Computed values

| Formula | Space group | System | Theory | Remark | Work function [eV] |
|---|---|---|---|---|---|
| Fe2LaSi | - | film with its surfaces parallel to the (11-20) planes, ~8 Å thick, indexed on the ordered crystal's axes, outermost Fe replaced by Mn | HSE06 | doubtful | 3.62 |
| Al5Ag4 | P-1 | (1 0 0) face, 4.0 Å thick | r2SCAN | - | 4.28 |
| VTiGe | P4/nmm | (1 0 0) face, 10.6 Å thick | r2SCAN | - | 4.12 |
| Mg3IrCu2 | P-3m1 | (10-10) surface, 11.4 Å film | rev-vdW-DF2 | - | 3.99 |
| Zr6SiSb2 | P-62m | (10-10) face, 6.5 Å thick | HSE06 | - | 3.61 |
| Ga4Eu | I4/mmm | (1 0 0) face, 4.3 Å thick | HSE06 | - | 4.14 |
| Ta2VFe | P4/mmm | (110) surface, 6.5 Å film | HSE06 | doubtful | 4.65 |
| AlAg5La6 | - | film with its surfaces parallel to the (010) planes, around 8 Å thick, {110} surface in the parent cubic setting | HSE06 | - | 3.00 |